Computed values

## wurtzite InP (P63mc)
r2SCAN results
electronic contribution to the dielectric constant from r2SCAN: 9.36
observed: InP (zincblende, F-43m): electronic permittivity = 9.61 (from oscillator fit, infrared reflectance)

## LiNbO3-type MgTiO3 (R3c)
r2SCAN results
electronic contribution to the dielectric constant from r2SCAN: 4.69

## Cd2ZnTe3 (Cc)
r2SCAN results
electronic contribution to the dielectric constant from r2SCAN: 7.68

## Zn3WN4 (Pmn21)
r2SCAN results
electronic contribution to the dielectric constant from r2SCAN: 6.33

## PbSn3O8 (Immm)
r2SCAN results
electronic contribution to the dielectric constant from r2SCAN: 4.73

## O3-NaScO2 (R-3m)
r2SCAN results
electronic contribution to the dielectric constant from r2SCAN: 3.56

## cubic antiperovskite Li3OBr
r2SCAN results
electronic contribution to the dielectric constant from r2SCAN: 3.35

## Ta3NbV4O20 (Pm)
r2SCAN results
electronic contribution to the dielectric constant from r2SCAN: 4.49

## NaPtGaO4 (Imma)
r2SCAN results
electronic contribution to the dielectric constant from r2SCAN: 5.27

## Zn2InSbO6 (R3)
r2SCAN results
electronic contribution to the dielectric constant from r2SCAN: 4.30

## Cu2In2Se3S (C2)
r2SCAN results
electronic contribution to the dielectric constant from r2SCAN: 11.84

## 1:2 ordered perovskite Ba3MgTa2O9
r2SCAN results
electronic contribution to the dielectric constant from r2SCAN: 4.26